crystal, space group, theory, result
TaNb5Mo6Al4, C2, SevenNet-l3i5 (machine-learned potential), E_form -0.24 eV/atom
Mg2Pd, P6222, DFT-LDA, electronic density of states near the Fermi level (within about 0.4 eV) 0.350 states/eV per atom